DFT (r2SCAN) gives Ga2CoLa in Cmmm, no. 65 a modulus of rigidity (G) of 43.6 GPa, a Young's modulus E of 112 GPa, a transverse contraction ratio of 0.28, a density ρ of 7.01 g cm⁻³, a B of 83.9 GPa and a Ranganathan–Ostoja-Starzewski anisotropy index of 0.14.
r2SCAN+rVV10 predicts that HgCs4As2 in R-3m, no. 166 has a modulus of rigidity (G) of 5.6 GPa, a Young's modulus E of 14.9 GPa, a transverse contraction ratio of 0.33, a density ρ of 4.52 g cm⁻³, a B of 14.2 GPa and a Ranganathan–Ostoja-Starzewski anisotropy index of 0.97.
DFT (r2SCAN) predicts that PtMn2Cr in P4/mmm, no. 123 has a modulus of rigidity (G) of 81.3 GPa, a Young's modulus E of 202 GPa, a transverse contraction ratio of 0.24, a density ρ of 10.3 g cm⁻³, a B of 129 GPa and a Ranganathan–Ostoja-Starzewski anisotropy index of 0.84.
r2SCAN+U predicts that KCoPO4·H2O in Pc, no. 7 has a modulus of rigidity (G) of 26.1 GPa, a Young's modulus E of 67.3 GPa, a transverse contraction ratio of 0.29, a density ρ of 3.18 g cm⁻³, a B of 51.7 GPa and a Ranganathan–Ostoja-Starzewski anisotropy index of 0.96.
DFT (r2SCAN) gives Zn2NbHf in P4/mmm, no. 123 a modulus of rigidity (G) of 62.0 GPa, a Young's modulus E of 161 GPa, a transverse contraction ratio of 0.30, a density ρ of 9.97 g cm⁻³, a B of 135 GPa and a Ranganathan–Ostoja-Starzewski anisotropy index of 1.3.
r2SCAN+rVV10 predicts that C22H22Cl2S2 in P-1, no. 2 has a modulus of rigidity (G) of 4.8 GPa, a Young's modulus E of 12.7 GPa, a transverse contraction ratio of 0.34, a density ρ of 1.53 g cm⁻³, a B of 12.4 GPa and a Ranganathan–Ostoja-Starzewski anisotropy index of 3.4.
DFT (r2SCAN) predicts that Al3Co3Si4 in Im-3m, no. 229 has a modulus of rigidity (G) of 61.0 GPa, a Young's modulus E of 162 GPa, a transverse contraction ratio of 0.33, a density ρ of 4.73 g cm⁻³, a B of 160 GPa and a Ranganathan–Ostoja-Starzewski anisotropy index of 0.90.
As measured, Al2Sc (Fd-3m) has a density of 3.017 g/cm³ (X-ray density). DFT (r2SCAN) gives C15 Al2Sc in Fd-3m, no. 227 a modulus of rigidity (G) of 79.0 GPa, a Young's modulus E of 186 GPa, a transverse contraction ratio of 0.17, a density ρ of 3.05 g cm⁻³, a B of 95.2 GPa and a Ranganathan–Ostoja-Starzewski anisotropy index of 0.02.
DFT (r2SCAN) predicts that Sn3Rh6SrSi in P-6m2, no. 187 has a modulus of rigidity (G) of 70.4 GPa, a Young's modulus E of 184 GPa, a transverse contraction ratio of 0.30, a density ρ of 9.42 g cm⁻³, a B of 157 GPa and a Ranganathan–Ostoja-Starzewski anisotropy index of 0.30.
r2SCAN+rVV10 gives Sr2P7I in P2_13, no. 198 a modulus of rigidity (G) of 12.1 GPa, a Young's modulus E of 32.5 GPa, a transverse contraction ratio of 0.34, a density ρ of 3.50 g cm⁻³, a B of 34.2 GPa and a Ranganathan–Ostoja-Starzewski anisotropy index of 2.8.
DFT (r2SCAN) predicts that InNb4Hf in Cmmm, no. 65 has a modulus of rigidity (G) of 56.2 GPa, a Young's modulus E of 148 GPa, a transverse contraction ratio of 0.32, a density ρ of 9.43 g cm⁻³, a B of 137 GPa and a Ranganathan–Ostoja-Starzewski anisotropy index of 0.13.
DFT (r2SCAN) predicts that IrInCa2O6 in P2_1/c, no. 14 has a modulus of rigidity (G) of 67.2 GPa, a Young's modulus E of 177 GPa, a transverse contraction ratio of 0.32, a density ρ of 6.56 g cm⁻³, a B of 161 GPa and a Ranganathan–Ostoja-Starzewski anisotropy index of 0.13.
DFT (r2SCAN) gives Y2Ni3PdGe4 in P-4m2 a modulus of rigidity (G) of 53.6 GPa, a Young's modulus E of 142 GPa, a transverse contraction ratio of 0.32, a density ρ of 7.65 g cm⁻³, a B of 132 GPa and a Ranganathan–Ostoja-Starzewski anisotropy index of 0.44.
DFT (r2SCAN) gives ordered Hf0.75Ti0.25As in P3m1, no. 156 a modulus of rigidity (G) of 74.4 GPa, a Young's modulus E of 188 GPa, a transverse contraction ratio of 0.26, a density ρ of 9.56 g cm⁻³, a B of 131 GPa and a Ranganathan–Ostoja-Starzewski anisotropy index of 0.86.
DFT (r2SCAN) gives CaMg2Zn in Cmcm a modulus of rigidity (G) of 20.3 GPa, a Young's modulus E of 51.6 GPa, a transverse contraction ratio of 0.27, a density ρ of 2.65 g cm⁻³, a B of 37.7 GPa and a Ranganathan–Ostoja-Starzewski anisotropy index of 3.2.
DFT (r2SCAN) predicts that Sn2Ru2BaB in P4/mmm, no. 123 has a modulus of rigidity (G) of 57.8 GPa, a Young's modulus E of 138 GPa, a transverse contraction ratio of 0.19, a density ρ of 7.93 g cm⁻³, a B of 52.1 GPa and a Ranganathan–Ostoja-Starzewski anisotropy index of 3.0.